Calculated properties

Within Boltzmann equation in r²SCAN, CsCuGeSe3 (P4cc) (temperature: 100) is found to have a r2SCAN BTE mode-averaged phonon linewidth normalized by frequency at 100 K of 1.47 % and a r2SCAN BTE coherent share of κ_lat at 100 K of 15.96 %.